Calculated properties

## InTaF8 (P321, No. 150)
r2SCAN+rVV10 results
formation energy: -3.23 eV/atom

## Ge3TaSb23Se43 (R3, No. 146)
r2SCAN+rVV10 results
volume: 34.7 Å³ per atom